DFT results

TPSS run on VHf2NbO8 (space group I-4), on the lattice of AlHf2NbO8 finished: largest atomic spin magnetic moment = 1.762 Bohr magnetons